First-principles data

| formula | space group | case | method | remark | work function [eV] | experiment |
|---|---|---|---|---|---|---|
| TiSSe | P3m1, #156 | two-dimensional (2D) nanosheet, N = 2 layers | DFT (LDA) | doubtful | 5.65 | - |
| ZnSb2(001) | Pa-3, #205 | thickness t = 16.4 Å | r²SCAN+D4 | - | 4.76 | - |
| Ca3Cu2O4Cl2(101) | I4/mmm, #139 | thickness t = 11.5 Å | DFT-PBEsol | - | 5.04 | - |
| FeB-type TiSi | Pnma | (010) surface, 9.1 Å film | DFT-PBE | - | 3.91 | - |
| SnSTe | - | two-dimensional (2D) nanosheet | DFT-PBE | - | 5.15 | - |
| beta-MoSi2(0001) | - | thickness t = 8.8 Å | DFT-PBE | - | 4.20 | MoSi2 (I4/mmm): work function 4.5 eV |
| HfTiCSi | Pmn21 | (100) surface, 9.1 Å film | DFT-PBE | - | 3.34 | - |
| SrSi2(001) | P4132, #213 | thickness t = 8.1 Å | DFT (LDA) | - | 3.69 | - |